Computed values

compound	space group	functional	remark	energy of mixing from CuAlSe2 and AuAlSe2 in the I-42d structure [meV/atom]
CuAuAl2Se4	I-4	GGA-PBEsol	doubtful: the cell and its end members may not have kept one structure	1.039